BaHfSb2 in R-3m by r2SCAN+rVV10 => mass density 7.30 g/cm³, signed distance to the hull of all other phases (positive above) 8 meV/atom, cohesive energy of the solid 4.55 eV/atom, D(EF) 0.17 per eV per atom
monoclinic Ac2C2N in C2/m, monoclinic by r2SCAN+rVV10, for its lowest face => γs 0.77 J m⁻², work function Φ 1.91 eV
La6TeI10 in P-1, (010) surface by DFT (r2SCAN) => r2SCAN E_ads(H2, molecular) -0.16 eV
RbTaNb2O8 in P1, (100) surface by r2SCAN+rVV10 => semilocal electron affinity χ = E_vac − EC 4.17 eV, ionization potential (semilocal DFT) 7.09 eV
orthorhombic SrSi4O9 in Ima2, orthorhombic by DFT (r2SCAN) => magnetic moment per atom 0.00 μ_B/atom
rhombohedral Sc7PtSb3Te3 in R3, rhombohedral by DFT (r2SCAN) => bulk elastic modulus 66 GPa
tetragonal Zr2N in P4_2/mnm, tetragonal, (1 1 1) slab by DFT (r2SCAN) => work function φ 3.87 eV
tetragonal Pt4Au3In in P4/mmm, tetragonal, (1 1 0) slab by DFT (r2SCAN) => work function φ 4.97 eV
orthorhombic Mg3In4 in Cmmm, orthorhombic, (1 7 0) slab by r2SCAN+rVV10 => γ_surf 0.63 J m⁻²
tetragonal Cu4Si5O12 in I-4, tetragonal by DFT (r2SCAN) => magnetic moment per atom 0.00 μ_B/atom
tetragonal Ta2S in P4/nmm, tetragonal by DFT (r2SCAN) => formation energy per atom -0.68 eV/atom
tetragonal KPtBi in I4/mmm, tetragonal by r2SCAN+rVV10 => volume per atom 28.6 Å³ per atom
monoclinic Ti9Nb3Sn3C8As3 in Pm, monoclinic by DFT (PBEsol) => formation energy per atom -0.77 eV/atom
ZrTiN2 in Fd-3m by DFT (r2SCAN) => formation energy per atom -1.89 eV/atom
orthorhombic Ti2V5W5Cd6 in Pmma, orthorhombic by DFT (r2SCAN) => degree of elongation of the equilibrium particle shape 1, flatness of the Wulff construction 2.82, area fraction of the dominant facet family in the Wulff shape 59 %, average surface energy of the equilibrium crystal shape 1.21 J m⁻², formation energy at a particle size of 5 nm 0.174 eV/atom, sphericity of the equilibrium crystal shape 0.76
monoclinic NaBiS2 in C2/c, monoclinic, neutral missing Bi atom (V(Bi)) by r2SCAN+rVV10 => change in total cell magnetization due to one vacancy 0.72 μ_B
tetragonal Ru3IrGa3Si2 in I4mm, tetragonal by DFT (r2SCAN) (remark: the magnetic order is undecided) => magnetic moment per atom 0.00 μ_B/atom
rhombohedral MgGa2O4 in R-3, rhombohedral by hybrid DFT (HSE06) => formation energy per atom -2.23 eV/atom
tetragonal LaMnGe in P4/nmm, tetragonal by DFT (r2SCAN) => formation energy per atom -0.68 eV/atom
monoclinic Cu5Ga5O10N2 in P2/m, monoclinic by r2SCAN+U+rVV10 => mass density 5.29 g/cm³
monoclinic CuV2O6 in P2_1/c, monoclinic by r2SCAN, quasi-harmonic to first order => r2SCAN-calculated average linear thermal expansivity at T = 300 K 9.2 ppm/°C, mean αL (r²SCAN, 300–1000 K) 10.5 ppm/°C, r2SCAN Grüneisen parameter γ at 300 K 0.46, αV BT (300 K, r²SCAN) 1.07 MPa/K
CuAlP2Se6 in R3 by vdW-DF3-opt2 => magnetic moment per atom 0.00 μ_B/atom
tetragonal KPtGa in P4/nmm, tetragonal by r2SCAN+rVV10 => formation energy per atom -0.44 eV/atom
monoclinic LiSb3O8 in P2_1/c, monoclinic by DFT (r2SCAN) => mass density 6.11 g/cm³, signed distance to the hull of all other phases (positive above) -58 meV/atom, cohesive energy of the solid 4.32 eV/atom